formula & symmetry & method & remark & E$_{mix}$ (ref. RbNaCdTe$_{2}$ and RbNaCdSe$_{2}$, both P2/m) [meV/atom] \\
\hline
Rb2Na2Cd2Te3Se & Pm & GGA-PBEsol & doubtful: the cell and its end members may not have kept one structure & 3.044 \\